First-principles data

## a-InGaZnO4 at a low density of 5.24 g/cm³, O atom (neighbours Zn at 1.85 Å (which has 3 O), Ga at 1.88 Å (4 O), Zn at 2.00 Å (4 O), Zn at 2.09 Å (4 O)), lower-energy rearrangement of defect-free quenched sample 5, with a broadening of 1 eV, photon energies calibrated to the peak measured for ZnO
r2SCAN with half a core hole results
remark: not checked against measurements; a learned potential made the glass
absolute height of the 1st of 2 peaks in the oxygen K-edge absorption spectrum: 1.25 Mb
σ_peak (O K-edge, 2nd of 2 peaks): 0.56 Mb

## amorphous InZnO_x (In/Zn = 1/3), O atom (neighbours Zn at 1.94 Å (which has 4 O), Zn at 1.99 Å (4 O), Zn at 2.06 Å (4 O), Zn at 2.07 Å (4 O); 3.94 Å from the defect) at an O vacancy (charge 0; the missing O was bonded to 4 Zn; nearest metals Zn at 1.2 Å, Zn at 1.5 Å, Zn at 2.6 Å, Zn at 3.0 Å and Zn at 3.0 Å), spectral broadening 1 eV, measured ZnO peak used as the energy calibration standard
LAK with a full core hole on r2SCAN geometries results
remark: not checked against measurements; a learned potential made the glass; it may ionize in a larger cell; includes a lasting rearrangement of the glass
absolute height of the 1st of 3 peaks in the oxygen K-edge absorption spectrum: 0.93 Mb
σ_peak (O K-edge, 2nd of 3 peaks): 0.56 Mb
peak absorption cross section σ_peak at the oxygen K edge (3rd peak out of 3): 0.40 Mb

## amorphous In-Ga oxide (In:Ga = 1:5), O atom (of a hydroxyl; neighbours Ga at 1.90 Å (which has 4 O), In at 2.27 Å (6 O), In at 2.35 Å (6 O); H at 0.972 Å; 0.97 Å from the defect) at interstitial H (charge +1; as a hydroxyl; nearest metals Ga at 2.3 Å, In at 2.6 Å, Ga at 2.7 Å, In at 2.9 Å and In at 2.9 Å), 1 eV broadening, energy scale calibrated to ZnO's measured peak
r2SCAN with a full core hole results
remark: not checked against measurements; a learned potential made the glass
absolute height of the 1st of 4 peaks in the oxygen K-edge absorption spectrum: 1.35 Mb
σ_peak (O K-edge, 2nd of 4 peaks): 0.89 Mb
peak absorption cross section σ_peak at the oxygen K edge (3rd peak out of 4): 0.82 Mb
absolute height of the 4th of 4 oxygen K-edge XAS peaks: 0.44 Mb

## amorphous InGaO_x (In/Ga = 2/1), O atom (neighbours In at 2.12 Å (which has 5 O), In at 2.13 Å (5 O), Ga at 2.20 Å (5 O), In at 2.38 Å (6 O); 2.22 Å from the defect) at an O vacancy (charge +2; the missing O was bonded to 4 In; nearest metals In at 2.2 Å, In at 2.3 Å, In at 2.3 Å, In at 2.5 Å and In at 3.6 Å), spectral broadening 1 eV, measured ZnO peak used as the energy calibration standard
LAK with a full core hole on r2SCAN geometries results
remark: not checked against measurements; a learned potential made the glass
absolute height of the 1st of 4 peaks in the oxygen K-edge absorption spectrum: 0.86 Mb
σ_peak (O K-edge, 2nd of 4 peaks): 0.92 Mb
peak absorption cross section σ_peak at the oxygen K edge (3rd peak out of 4): 0.74 Mb
absolute height of the 4th of 4 oxygen K-edge XAS peaks: 0.36 Mb

## amorphous In-Ga-Zn oxide (In:Ga:Zn = 5:1:3), O atom (neighbours Zn at 1.89 Å (which has 4 O), Zn at 2.01 Å (4 O), Zn at 2.02 Å (4 O), In at 2.31 Å (5 O); 3.3 Å from the defect) at an O vacancy (charge +2; the missing O was bonded to 2 In and 2 Zn; nearest metals In at 2.1 Å, Zn at 2.4 Å, In at 2.5 Å, Zn at 2.7 Å and Zn at 2.9 Å), 1 eV broadening, energy scale calibrated to ZnO's measured peak
LAK with a full core hole on r2SCAN geometries results
remark: not checked against measurements; a learned potential made the glass; includes a lasting rearrangement of the glass
absolute height of the 1st of 3 peaks in the oxygen K-edge absorption spectrum: 1.13 Mb
σ_peak (O K-edge, 2nd of 3 peaks): 0.84 Mb
peak absorption cross section σ_peak at the oxygen K edge (3rd peak out of 3): 0.54 Mb

## amorphous In-Ga-Zn oxide (In:Ga:Zn = 2:1:2), O atom (neighbours Zn at 1.97 Å (which has 4 O), In at 2.04 Å (6 O), In at 2.09 Å (5 O)), defect-free, quenched sample 6, 1 eV broadening, energy scale calibrated to ZnO's measured peak
r2SCAN with half a core hole results
remark: not checked against measurements; a learned potential made the glass
absolute height of the 1st of 2 peaks in the oxygen K-edge absorption spectrum: 1.00 Mb
σ_peak (O K-edge, 2nd of 2 peaks): 1.01 Mb

## amorphous indium gallium zinc oxide with an atomic ratio of In:Ga:Zn = 3:2:1, O atom (neighbours Ga at 1.84 Å (which has 4 O), In at 2.04 Å (6 O), In at 2.28 Å (6 O)), quenched sample no. 1, free of defects, convolved with a 1 eV broadening function, energies calibrated on the observed peak of ZnO
r2SCAN with a full core hole results
remark: not checked against measurements; a learned potential made the glass
absolute height of the 1st of 2 peaks in the oxygen K-edge absorption spectrum: 0.96 Mb
σ_peak (O K-edge, 2nd of 2 peaks): 0.87 Mb

## amorphous indium gallium zinc oxide with an atomic ratio of In:Ga:Zn = 1:4:1, mean spectrum of 8 random O atoms, quenched sample no. 8, free of defects, convolved with a 1 eV broadening function, energies calibrated on the observed peak of ZnO
LAK with a full core hole on r2SCAN geometries results
remark: not checked against measurements; a learned potential made the glass
absolute height of the 1st of 2 peaks in the oxygen K-edge absorption spectrum: 1.03 Mb
σ_peak (O K-edge, 2nd of 2 peaks): 0.86 Mb

## amorphous In-Zn oxide (In:Zn = 1:5), mean spectrum of 8 random O atoms, defect-free, quenched sample 2, 1 eV broadening, energy scale calibrated to ZnO's measured peak
r2SCAN with half a core hole results
remark: not checked against measurements; a learned potential made the glass
absolute height of the 1st of 2 peaks in the oxygen K-edge absorption spectrum: 0.96 Mb
σ_peak (O K-edge, 2nd of 2 peaks): 1.07 Mb

## amorphous indium gallium zinc oxide with an atomic ratio of In:Ga:Zn = 1:3:2, O atom (of a hydroxyl; neighbours Ga at 1.88 Å (which has 5 O), Zn at 1.96 Å (4 O); H at 1.002 Å; 1.0 Å from the defect) at interstitial H (charge +1; as a hydroxyl; nearest metals Zn at 2.3 Å, Ga at 2.3 Å, Zn at 2.8 Å, Ga at 2.9 Å and Ga at 3.0 Å), spectral broadening 1 eV, measured ZnO peak used as the energy calibration standard
r2SCAN with a full core hole results
remark: not checked against measurements; a learned potential made the glass; includes a lasting rearrangement of the glass
maximum cross section σ_max of the sole O K-edge absorption peak: 1.77 Mb

## amorphous indium gallium zinc oxide with an atomic ratio of In:Ga:Zn = 2:3:1, O atom (neighbours Zn at 1.91 Å (which has 4 O), In at 2.09 Å (5 O), In at 2.11 Å (5 O); 2.46 Å from the defect) at an O vacancy (charge 0; the missing O was bonded to 2 In and 1 Ga; nearest metals Ga at 1.5 Å, In at 1.7 Å, In at 2.5 Å, Ga at 2.8 Å and Zn at 3.1 Å), spectral broadening 1 eV, measured ZnO peak used as the energy calibration standard
r2SCAN with a full core hole results
remark: not checked against measurements; a learned potential made the glass
absolute height of the 1st of 5 peaks in the oxygen K-edge absorption spectrum: 1.10 Mb
σ_peak (O K-edge, 2nd of 5 peaks): 0.66 Mb
peak absorption cross section σ_peak at the oxygen K edge (3rd peak out of 5): 0.52 Mb
absolute height of the 4th of 5 oxygen K-edge XAS peaks: 0.41 Mb
absolute height of the 5th of 5 oxygen K-edge XAS peaks: 0.50 Mb

## amorphous InZnO_x (In/Zn = 5/1), O atom (neighbours In at 2.14 Å (which has 5 O), In at 2.14 Å (6 O), In at 2.23 Å (6 O), In at 2.30 Å (6 O)), quenched sample no. 6, free of defects, convolved with a 1 eV broadening function, energies calibrated on the observed peak of ZnO
LAK with a full core hole on r2SCAN geometries results
remark: not checked against measurements; a learned potential made the glass
absolute height of the 1st of 2 peaks in the oxygen K-edge absorption spectrum: 1.15 Mb
σ_peak (O K-edge, 2nd of 2 peaks): 0.73 Mb

## amorphous In-Zn oxide (In:Zn = 1:1), O atom (neighbours Zn at 2.04 Å (which has 4 O), Zn at 2.05 Å (4 O), Zn at 2.07 Å (4 O), In at 2.07 Å (4 O); 2.31 Å from the defect) at an O vacancy (charge +2; the missing O was bonded to 2 In and 2 Zn; nearest metals In at 2.1 Å, In at 2.2 Å, Zn at 2.4 Å, Zn at 2.7 Å and Zn at 3.3 Å), 1 eV broadening, energy scale calibrated to ZnO's measured peak
r2SCAN with a full core hole results
remark: not checked against measurements; a learned potential made the glass
absolute height of the 1st of 2 peaks in the oxygen K-edge absorption spectrum: 1.01 Mb
σ_peak (O K-edge, 2nd of 2 peaks): 0.40 Mb

## amorphous Ga-Zn oxide (Ga:Zn = 1:2), O atom (neighbours Zn at 1.91 Å (which has 4 O), Zn at 1.96 Å (3 O), Zn at 2.00 Å (4 O), Zn at 2.14 Å (4 O); 2.91 Å from the defect) at an O vacancy (charge +2; the missing O was bonded to 3 Zn; nearest metals Zn at 1.8 Å, Zn at 1.9 Å, Ga at 3.0 Å, Ga at 3.1 Å and Ga at 3.2 Å), 1 eV broadening, energy scale calibrated to ZnO's measured peak
r2SCAN with half a core hole results
remark: not checked against measurements; a learned potential made the glass; includes a lasting rearrangement of the glass
absolute height of the 1st of 3 peaks in the oxygen K-edge absorption spectrum: 1.46 Mb
σ_peak (O K-edge, 2nd of 3 peaks): 0.70 Mb
peak absorption cross section σ_peak at the oxygen K edge (3rd peak out of 3): 0.64 Mb

## amorphous indium gallium zinc oxide with an atomic ratio of In:Ga:Zn = 2:1:1, O atom (neighbours In at 2.07 Å (which has 5 O), In at 2.13 Å (6 O), In at 2.24 Å (6 O), In at 2.29 Å (5 O)), quenched sample no. 5, free of defects, convolved with a 1 eV broadening function, energies calibrated on the observed peak of ZnO
r2SCAN with a full core hole results
remark: not checked against measurements; a learned potential made the glass
absolute height of the 1st of 2 peaks in the oxygen K-edge absorption spectrum: 1.09 Mb
σ_peak (O K-edge, 2nd of 2 peaks): 0.81 Mb

## amorphous InZnO_x (In/Zn = 1/2), O atom (neighbours Zn at 1.95 Å (which has 4 O), Zn at 2.03 Å (4 O), Zn at 2.06 Å (4 O), In at 2.18 Å (6 O)), quenched sample no. 6, free of defects, convolved with a 1 eV broadening function, energies calibrated on the observed peak of ZnO
r2SCAN with half a core hole results
remark: not checked against measurements; a learned potential made the glass
absolute height of the 1st of 2 peaks in the oxygen K-edge absorption spectrum: 1.18 Mb
σ_peak (O K-edge, 2nd of 2 peaks): 1.13 Mb

## amorphous indium gallium zinc oxide with an atomic ratio of In:Ga:Zn = 2:1:3, O atom (of a hydroxyl; neighbours In at 2.15 Å (which has 6 O), In at 2.17 Å (5 O), In at 2.40 Å (6 O); H at 0.994 Å; 0.99 Å from the defect) at interstitial H (charge +1; as a hydroxyl; nearest metals In at 2.6 Å, Ga at 2.6 Å, In at 2.7 Å, In at 3.1 Å and In at 3.2 Å), spectral broadening 1 eV, measured ZnO peak used as the energy calibration standard
r2SCAN with half a core hole results
remark: not checked against measurements; a learned potential made the glass; includes a lasting rearrangement of the glass
absolute height of the 1st of 3 peaks in the oxygen K-edge absorption spectrum: 0.62 Mb
σ_peak (O K-edge, 2nd of 3 peaks): 0.69 Mb
peak absorption cross section σ_peak at the oxygen K edge (3rd peak out of 3): 1.50 Mb

## amorphous Ga-Zn oxide (Ga:Zn = 5:1), mean spectrum of 8 random O atoms, defect-free, quenched sample 3, 1 eV broadening, energy scale calibrated to ZnO's measured peak
LAK with a full core hole on r2SCAN geometries results
remark: not checked against measurements; a learned potential made the glass
maximum cross section σ_max of the sole O K-edge absorption peak: 1.06 Mb